SiTe (Cmc2₁), atomically thin sheet, 1-layer slab | rVV10 | conduction band minimum below the vacuum level 4.3 eV